Compound & Symmetry & Theory & Result \\
\hline
Ba2MgAu4Sn3 & P-4m2 & DFT-r2SCAN & average atomic basin volume of barium from Bader analysis 27.2 Å^3; average atomic basin volume of magnesium from Bader analysis 8.0 Å^3; average atomic basin volume of gold from Bader analysis 30.6 Å^3; average atomic basin volume of tin from Bader analysis 24.7 Å^3 \\
CsAg3Cl4 & Cmmm & r²SCAN+rVV10 & average atomic basin volume of cesium from Bader analysis 33.5 Å^3; average atomic basin volume of silver from Bader analysis 25.1 Å^3; average atomic basin volume of chlorine from Bader analysis 29.2 Å^3 \\
BaPd(PO4)2 & C2/m & DFT-r2SCAN & average atomic basin volume of barium from Bader analysis 24.9 Å^3; average atomic basin volume of palladium from Bader analysis 10.5 Å^3; average atomic basin volume of phosphorus from Bader analysis 2.9 Å^3; average atomic basin volume of oxygen from Bader analysis 14.8 Å^3 \\
NaTiVS4 & Cm & DFT-r2SCAN & average atomic basin volume of sodium from Bader analysis 9.9 Å^3; average atomic basin volume of titanium from Bader analysis 8.8 Å^3; average atomic basin volume of vanadium from Bader analysis 9.4 Å^3; average atomic basin volume of sulfur from Bader analysis 27.9 Å^3 \\
CsFeBr4 & Pnma & r²SCAN+U+rVV10 & average atomic basin volume of cesium from Bader analysis 40.3 Å^3; average atomic basin volume of iron from Bader analysis 12.3 Å^3; average atomic basin volume of bromine from Bader analysis 41.6 Å^3 \\
La3Ir2Si3 & Cmcm & DFT-r2SCAN & average atomic basin volume of lanthanum from Bader analysis 22.8 Å^3; average atomic basin volume of iridium from Bader analysis 25.7 Å^3; average atomic basin volume of silicon from Bader analysis 19.9 Å^3 \\
YMgAl & Imma & DFT-r2SCAN & average atomic basin volume of yttrium from Bader analysis 19.7 Å^3; average atomic basin volume of magnesium from Bader analysis 9.1 Å^3; average atomic basin volume of aluminum from Bader analysis 39.3 Å^3 \\
La2AgZn4Ge3 & P-4m2 & DFT-r2SCAN & average atomic basin volume of lanthanum from Bader analysis 22.8 Å^3; average atomic basin volume of silver from Bader analysis 21.1 Å^3; average atomic basin volume of zinc from Bader analysis 15.7 Å^3; average atomic basin volume of germanium from Bader analysis 22.7 Å^3 \\
YScZn17 & R3m & DFT-r2SCAN & average atomic basin volume of yttrium from Bader analysis 16.2 Å^3; average atomic basin volume of scandium from Bader analysis 13.0 Å^3; average atomic basin volume of zinc from Bader analysis 15.2 Å^3 \\
MgZr(SO4)3 & R3c & DFT-r2SCAN & average atomic basin volume of magnesium from Bader analysis 4.6 Å^3; average atomic basin volume of zirconium from Bader analysis 10.2 Å^3; average atomic basin volume of sulfur from Bader analysis 3.4 Å^3; average atomic basin volume of oxygen from Bader analysis 16.6 Å^3 \\
Y3PtAl3 & C2/m & DFT-r2SCAN & average atomic basin volume of yttrium from Bader analysis 17.7 Å^3; average atomic basin volume of platinum from Bader analysis 36.0 Å^3; average atomic basin volume of aluminum from Bader analysis 24.3 Å^3 \\
MnNbVO6 & Cm & r²SCAN+U & average atomic basin volume of manganese from Bader analysis 10.3 Å^3; average atomic basin volume of niobium from Bader analysis 9.5 Å^3; average atomic basin volume of vanadium from Bader analysis 6.6 Å^3; average atomic basin volume of oxygen from Bader analysis 13.5 Å^3 \\